formula	symmetry	system	theory	DOS within ~0.2 eV of EF [states/eV per atom]	spin polarisation in the vicinity of the Fermi level [%]	maximum spin magnetic moment on a single atom [Bohr magnetons]
Ti4NbGa3	I4/mcm	(100) surface, 10.1 Å film	HSE06	0.309	17.97	1.157